Simulation summary

Compound	Space group	Functional	Result
MgWO4	Pbcn	DFT-r2SCAN	W–O nearest-neighbor distance 1.81 Å; Mg–O nearest-neighbor distance 2.06 Å
Ag1 As4 Au3 Sr2	P-4m2	DFT-HSE06	theoretical band gap with SOC 0.00 eV
Ca5 Ge2 P6	Pbam	DFT-r2SCAN	bulk-to-shear modulus ratio 1.63; speed of sound (longitudinal) 5.78 km s⁻¹; sound velocity vT (shear mode) 3.35 km s⁻¹; average sound speed v_avg 3.72 km s⁻¹; θ_Debye 393 K; κph,min 0.87 W/m·K
Eu3 Ga2 P4	C2/c	DFT-r2SCAN	E_f -1.06 eV per atom